When an O atom (bonded to 2 In, 1 Ga and 1 Zn at 1.86 to 2.27 Å) in melt-quenched amorphous InGaZnO4 (quench rate 3 K/ps) (pristine, quenched model 4) is calculated with HSE06 on r2SCAN geometries (remark: such values missed their lab check; a learned potential made the glass), the NQCC C_Q for ¹⁷O is -2.72 MHz.

We ran rev-vdW-DF2 on r2SCAN+rVV10 geometries on the reaction Si-O + H2S → Si-SH + H-O of one molecule with one Si-O bond in SiO2 with an amorphous structure (one representative site, d(Si–O) = 1.62 Å, ∠Si–O–Si = 142°, attacked Si bound to 4 O, leaving O to 2 Si) (remark: not checked against measurements; a learned potential made the glass) and found that its reactant complex energy with respect to the isolated molecule and the empty glass is -0.25 eV.

When a Hf monovacancy in HfO2 (hafnium oxide) (Pca21, No. 29) (total magnetic moment 0 μB for q = 0 and 1 μB for q = -1) is calculated with HISS + one-dimensional multiphonon theory with HSE06 coupling (remark: the same atoms are lower as another defect; a lower electronic state was found; the carrier changes its orbital on the way; one vibration describes it poorly; other routes probably dominate; such values missed their lab check badly, and real capture can be far faster), the direct non-radiative multiphonon capture cross-section for holes at 300 K, defect initially in charge state -1 is 5.4e-21 cm².

We ran RPBE on r2SCAN geometries on Ni replacing Ru at the coherent twin interface with (111) twin plane in Ru (Fm-3m, No. 225) (remark: not checked against measurements) and found that its ΔE_seg (site adjacent to the fault plane, nearest position, negative = segregation favored) is 0.082 eV and its segregation energy at the lowest-energy site near the fault (negative = bound) is -0.056 eV.